Calculated properties

* BiSbTe3 (space group P2/m, #10), P dopant on a Sb site, chemically ordered alloy: DD-RSH-CAM (remark: this method missed its lab check) only stable charge state q 0.00 e
* ordered Ga0.5Al0.5Sb (space group P-4m2, #115), Gd dopant on an Al site, chemically ordered alloy: hybrid DFT (HSE06) only stable charge state q 0.00 e
* cubic BAs (space group F-43m), Bi on As's site: hybrid DFT (HSE06) only stable charge state q 0.00 e
* InAl3P4 (space group P-43m), Y on In's site, an ordered alloy: hybrid DFT (HSE06) only stable charge state q 0.00 e
* ordered Mg0.75Cd0.25Te (space group P-43m, #215), interstitial Na, chemically ordered alloy: DD-RSH-CAM (remark: the carriers may be the host's own; a lower state may be missing; a further charge may be stable; this method missed its lab check) only stable charge state q 1 e
* YAG (Y3Al5O12) (space group Ia-3d), Gd on Al's site, on the 16a site with 6 O neighbours at a mean 1.92 Å: r²SCAN with HSE06 band edges only stable charge state q 0.00 e
* Al4Sb3As (space group P-43m), Bi on As's site, an ordered alloy: hybrid DFT (HSE06) only stable charge state q 0.00 e
* ordered Mg0.25Zn0.75Se (space group P-43m, #215), Be dopant on a Mg site, chemically ordered alloy: r²SCAN with HSE06 band edges only stable charge state q 0.00 e